Q: What does PBEsol give for hexagonal diamond Si in P63/mmc (+3.6% biaxial strain in the (0001) plane)?
A: The lattice parameter a is 3.964 Å, the unit-cell parameter c is 6.255 Å, the density is 2.192 g/cm^3, the ⟨dNN⟩ is 2.376 Å, the shortest Si–X distance (X in the first shell) is 2.376 Å and the distance from Si to its farthest first-shell neighbor is 2.409 Å.
When unstrained Si (Fd-3m) is measured, the density is 2.3 g/cm³ (298 K, rounded value). When unstrained Si (δ, hP4, P63/mmc) is measured, a = 3.8, c = 6.28 Å (metastable, decompressed from β-Si).